compound & system & method & remark & result \\
\hline
clean tungsten (110) surface & reaction MoCp2H2 → MoH(C5H5)2* + H* (MoCp2H2 = bis(cyclopentadienyl)dihydridomolybdenum) at a full inhibitor layer of acetic acid (bound by AcOH → C2H3O2* + ½ H2; 7.4 per nm²), 1.48 nm² cell, gas at 10 Pa & transition-state theory on rev-vdW-DF2//r²SCAN+rVV10 & not checked against measurements; from a constrained structure, not a true saddle; the inhibitors move aside, over an unknown barrier; with estimated vibrations & Arrhenius activation energy of the reaction from the adsorbed state (250 °C) 5.43 eV; log10 of the rate constant of the reaction from the adsorbed state in s⁻¹ (250 °C) -40.1; log10 of the reaction probability per collision (250 °C) -54.0 \\
4H-SiC(0001), with one H on each top Si atom & reaction Si-H* + MoOCl4 → Si-Cl* + MoHOCl3, 0.98 nm² cell, gas at 10 Pa & transition-state theory on optB88-vdW//r²SCAN+rVV10 & r2SCAN+rVV10 missed its lab check on sticking probabilities; an electron probably moves on adsorption; on the hexagonally stacked one of this polytype's two terraces; with estimated vibrations & Arrhenius activation energy of the reaction from the adsorbed state (250 °C) 1.80 eV; log10 of the rate constant of the reaction from the adsorbed state in s⁻¹ (250 °C) -5.3 \\
amorphous Si3N4 with 4.3 NH2 and 4.3 NH per nm² & reaction N-H* + Ru(EtCp)(NC4H4) → N-Ru(EtCp)* + pyrrole (Ru(EtCp)(NC4H4) = (ethylcyclopentadienyl)(pyrrolyl)ruthenium) at a full inhibitor layer of acetylacetone (enol) (bound by Hacac + NH2* → C5H7O2* + NH3; 3.4 per nm²), less one molecule per cell,, 1.16 nm² cell, gas at 10 Pa & transition-state theory on optB88-vdW//r²SCAN+rVV10 & not checked against measurements; its edge-sharing tetrahedra may be unusually reactive; one patch of a glass that a learned potential made; the slab has a lower form; with estimated vibrations & Arrhenius activation energy of the reaction from the adsorbed state (250 °C) 2.30 eV; log10 of the rate constant of the reaction from the adsorbed state in s⁻¹ (250 °C) -9.9; log10 of the reverse rate constant in s⁻¹ (250 °C) 9.4; Arrhenius activation energy of desorption of the gaseous product (250 °C) 0.75 eV; log10 of the rate constant of desorption of the gaseous product in s⁻¹ (250 °C) 11.5; log10 of the reaction probability per collision (250 °C) -18.6 \\
clean ruthenium (0001) surface & reaction Ru(EtCp)2 → C14H17Ru* + H* (by C-H scission; Ru(EtCp)2 = bis(ethylcyclopentadienyl)ruthenium) at a full inhibitor layer of ethanethiol (bound by EtSH → C2H5S* + ½ H2; 6.3 per nm²), 1.57 nm² cell, gas at 10 Pa & transition-state theory on rev-vdW-DF2//r²SCAN+rVV10 & not checked against measurements; a higher saddle may lie on the way; an unconfirmed saddle; with estimated vibrations & Arrhenius activation energy of the reaction from the adsorbed state (250 °C) 2.64 eV; log10 of the rate constant of the reaction from the adsorbed state in s⁻¹ (250 °C) -12.6; log10 of the reverse rate constant in s⁻¹ (250 °C) 9.1; log10 of the reaction probability per collision (250 °C) -26.3 \\
bare TiN(100) & reaction Mo(PhEt)2 → Mo(PhEt)* + PhEt* (Mo(PhEt)2 = bis(ethylbenzene)molybdenum) at a full inhibitor layer of acetic acid (bound by AcOH → C2H3O2* + ½ H2; 5.6 per nm²), less one molecule per cell,, 1.78 nm² cell, gas at 10 Pa & transition-state theory on optB88-vdW//r²SCAN+rVV10 & not checked against measurements; a spectator ligand has slipped on or left its metal; from a constrained structure, not a true saddle; with estimated vibrations & Arrhenius activation energy of the reaction from the adsorbed state (250 °C) 2.72 eV; log10 of the rate constant of the reaction from the adsorbed state in s⁻¹ (250 °C) -13.4; log10 of the reverse rate constant in s⁻¹ (250 °C) -14.5; log10 of the reaction probability per collision (250 °C) -20.5 \\
OH-terminated amorphous SiO2 (4.1 OH nm⁻²) & reaction Mo(CO)6 → Mo(CO)5* + CO, 1.45 nm² cell, gas at 10 Pa & transition-state theory on rev-vdW-DF2//r²SCAN+rVV10 & this method missed its lab check on sticking probabilities; one patch of a glass that a learned potential made; the slab has a lower form & Arrhenius activation energy of the reaction from the adsorbed state (250 °C) 1.14 eV; log10 of the rate constant of the reaction from the adsorbed state in s⁻¹ (250 °C) 2.2; log10 of the reverse rate constant in s⁻¹ (250 °C) 9.6; log10 of the reaction probability per collision (250 °C) -10.3 \\
OH-terminated amorphous Al2O3 (7.2 OH nm⁻²) & reaction O-H* + MoO2Cl2 → O-MoO2Cl* + HCl at a full inhibitor layer of butylamine (bound by BuNH2 + OH* → C4H10N* + H2O; 3.6 per nm²), 1.11 nm² cell, gas at 10 Pa & transition-state theory on ωB97M-V//r²SCAN+rVV10 & not checked against measurements; an unconfirmed saddle; one patch of a glass that a learned potential made; the slab has a lower form; with estimated vibrations & Arrhenius activation energy of the reaction from the adsorbed state (400 °C) 0.86 eV; log10 of the rate constant of the reaction from the adsorbed state in s⁻¹ (400 °C) 6.8; log10 of the reverse rate constant in s⁻¹ (400 °C) 10.5; log10 of the reaction probability per collision (400 °C) -3.4 \\
clean molybdenum (110) surface & reaction Hf(MeCp)2Me(OMe) → Hf(MeCp)2Me* + OMe* (Hf(MeCp)2Me(OMe) = methoxo(methyl)bis(methylcyclopentadienyl)hafnium), 1.12 nm² cell, gas at 10 Pa & transition-state theory on rev-vdW-DF2//r²SCAN+rVV10 & this method missed its lab check on sticking probabilities; a higher saddle may lie on the way; crowded by its periodic images; the adsorbed molecule has a nearly broken bond & Arrhenius activation energy of the reaction from the adsorbed state (250 °C) 0.62 eV; log10 of the rate constant of the reaction from the adsorbed state in s⁻¹ (250 °C) 6.5; log10 of the forward rate per site in s⁻¹, ignoring the reverse reaction (250 °C) 4.1 \\
OH-terminated amorphous HfO2 (6.7 OH nm⁻²) & reaction O-H* + APTES → O-Si(OEt)2(C3H8N)* + EtOH (APTES = (3-aminopropyl)triethoxysilane), 1.19 nm² cell, gas at 10 Pa & transition-state theory on rev-vdW-DF2//r²SCAN+rVV10 & this method missed its lab check on sticking probabilities; one patch of a glass that a learned potential made; with estimated vibrations & Arrhenius activation energy of the reaction from the adsorbed state (250 °C) 0.90 eV; log10 of the rate constant of the reaction from the adsorbed state in s⁻¹ (250 °C) 3.1; log10 of the reverse rate constant in s⁻¹ (250 °C) 2.1; log10 of the reaction probability per collision (250 °C) -2.2 \\
clean copper (111) surface & reaction Hf(NMe2)4 → C8H23HfN4* + H* (by C-H scission; Hf(NMe2)4 = tetrakis(dimethylamido)hafnium) at a full inhibitor layer of 3-hexyne (bound by hexyne → C6H9* + ½ H2; 2.7 per nm²), 1.48 nm² cell, gas at 10 Pa & transition-state theory on optB88-vdW//r²SCAN+rVV10 & not checked against measurements; an unconfirmed saddle; the inhibitors move aside, over an unknown barrier; with estimated vibrations & Arrhenius activation energy of the reaction from the adsorbed state (250 °C) 1.50 eV; log10 of the rate constant of the reaction from the adsorbed state in s⁻¹ (250 °C) -4.6; log10 of the reaction probability per collision (250 °C) -16.7 \\
amorphous TiO2 with 4.1 OH per nm² & reaction O-H* + Hf(NO3)4 → O-Hf(NO3)3* + HNO3, 1.46 nm² cell, gas at 10 Pa & transition-state theory on optB88-vdW//r²SCAN+rVV10 & r2SCAN+rVV10 missed its lab check on sticking probabilities; one patch of a glass that a learned potential made & Arrhenius activation energy of the reaction from the adsorbed state (250 °C) 0.71 eV; log10 of the rate constant of the reaction from the adsorbed state in s⁻¹ (250 °C) 6.6; log10 of the reverse rate constant in s⁻¹ (250 °C) 11.8; log10 of the reaction probability per collision (250 °C) -0.1 \\
clean cobalt (0001) surface & reaction Ru(dmbd)(CO)3 → C9H9O3Ru* + H* (by C-H scission; Ru(dmbd)(CO)3 = tricarbonyl(2,3-dimethylbutadiene)ruthenium), 0.84 nm² cell, gas at 10 Pa & transition-state theory on r²SCAN+rVV10 & this method missed its lab check on sticking probabilities; crowded by its periodic images; with estimated vibrations & Arrhenius activation energy of the reaction from the adsorbed state (250 °C) 0.53 eV; log10 of the prefactor of the reaction from the adsorbed state in s⁻¹ (250 °C) 13.3; log10 of the rate constant of the reaction from the adsorbed state in s⁻¹ (250 °C) 8.2; log10 of the reverse rate constant in s⁻¹ (250 °C) 6.2; log10 of the reaction probability per collision (250 °C) 0.0 \\
Si(110), with one H on each top Si atom & reaction Si-H* + SiCl4 → Si-Cl* + SiHCl3, 1.25 nm² cell, gas at 10 Pa & transition-state theory on HSE06-D3(BJ)//r²SCAN+rVV10 & r2SCAN+rVV10 missed its lab check on sticking probabilities & Arrhenius activation energy of the reaction from the adsorbed state (250 °C) 1.88 eV; log10 of the rate constant of the reaction from the adsorbed state in s⁻¹ (250 °C) -6.2; log10 of the reverse rate constant in s⁻¹ (250 °C) -7.6; log10 of the reaction probability per collision (250 °C) -18.9 \\
hydroxylated m-ZrO2(-111) with 4.5 bridging OH/nm² & reaction Ru(dmbd)(CO)3 → RuC9H10O3* (in which its C bonds to the surface's O; Ru(dmbd)(CO)3 = tricarbonyl(2,3-dimethylbutadiene)ruthenium), 1.33 nm² cell, gas at 10 Pa & transition-state theory on HSE06-D3(BJ)//r²SCAN+rVV10 & r2SCAN+rVV10 missed its lab check on sticking probabilities; with estimated vibrations & Arrhenius activation energy of the reaction from the adsorbed state (250 °C) 1.06 eV; log10 of the rate constant of the reaction from the adsorbed state in s⁻¹ (250 °C) 0.5; log10 of the reverse rate constant in s⁻¹ (250 °C) 2.7; log10 of the forward rate per site in s⁻¹, ignoring the reverse reaction (250 °C) -3.6 \\
OH-terminated amorphous Ta2O5 (4.7 OH nm⁻²) & reaction O-H* + HfCl4 → O-HfCl3* + HCl at a full inhibitor layer of butanethiol (bound by BuSH + OH* → C4H9S* + H2O; 3.1 per nm²), 1.27 nm² cell, gas at 10 Pa & transition-state theory on optB88-vdW//r²SCAN+rVV10 & not checked against measurements; an unconfirmed saddle; one patch of a glass that a learned potential made; the slab has a lower form; with estimated vibrations & Arrhenius activation energy of the reaction from the adsorbed state (250 °C) 0.74 eV; log10 of the rate constant of the reaction from the adsorbed state in s⁻¹ (250 °C) 6.0; log10 of the reaction probability per collision (250 °C) 0.0 \\